1. Na3As-type Rb3Sb: HSE06 theoretical band gap Eg 0.59 eV; vs measured: Rb3Sb (cubic): band gap 1.0 eV (p-type)
2. Li2Pt intermetallic [Fm-3m]: PBE theoretical band gap Eg 0.09 eV
3. CoRh8 intermetallic [I4/mmm]: r²SCAN theoretical band gap Eg 0.00 eV
4. P2H4 [P21/c]: HSE06 theoretical band gap Eg 4.20 eV
5. Li2Fe2O5 [C2/m]: r2SCAN+U theoretical band gap Eg 0.85 eV
6. Li2Si3C3 [P3m1]: r²SCAN theoretical band gap Eg 0.31 eV
7. thorium rhodium iridium phosphide Th3RhIr2P3 [P-3m1]: r²SCAN theoretical band gap Eg 0.00 eV
8. lead iodide PbI2 [P3m1]: PBE theoretical band gap Eg 2.44 eV; vs measured: PbI2 (P-3m1): band gap 2.32 eV (298 K, direct)
9. K2Cd2BP3 [Cmcm]: r²SCAN theoretical band gap Eg 1.13 eV
10. cesium calcium lanthanum bromide Cs2CaLaBr6 [R3m]: r²SCAN theoretical band gap Eg 0.67 eV
11. Y(ClO4)Cl2 [I-4m2]: r2SCANh theoretical band gap Eg 5.87 eV
12. Bi2SeS2 [Pnma]: HSE06 theoretical band gap Eg 1.78 eV
13. barium iron oxide BaFe2O4 [P2_1]: r2SCAN+U theoretical band gap Eg 3.32 eV
14. magnesium tungsten oxide MgWO4 [Cmcm]: HSE06 theoretical band gap Eg 6.33 eV; vs measured: MgWO4 (wolframite, P2/c): band gap 4.06 eV (direct, optical absorption)
15. UAu2Zn2 intermetallic [I4/mmm]: PBE theoretical band gap Eg 0.00 eV
16. iron cobalt phosphide FeCo3P4 [Pmc2_1]: r²SCAN theoretical band gap Eg 0.00 eV